a single Na adatom on bare Ge(100), with buckled dimers (p(2×2))
functional: r²SCAN+rVV10
remark: it lies within the top layers, so is no ordinary adatom; may depend on the cell and k-mesh
nearest-neighbour distance to Ge at the preferred adsorption site: 2.88 Å
z_ad − z_top(clean) at the lowest-energy site: -0.06 Å
Bader charge at the lowest-energy site: 0.86 e
adatom local spin magnetic moment, magnitude, by Hirshfeld analysis at the energetically most favorable site: 0.00 Bohr magnetons